First-principles data

Within DFT (r2SCAN), Ti_Al at the perfect basal screw dislocation in hexagonal aluminum nitride in P6$_{3}$mc (Burgers vector 1/3⟨11-20⟩, line along ⟨11-20⟩, core structure: shuffle set, in the middle of a six-membered ring, one defect per 12.4 Å of line) is found to have a nearest-neighbor distance of Ti in bulk, q = +1 of 1.92 Å and a Lowdin charge of Ti, bulk defect in charge state +1 of 1.33 e.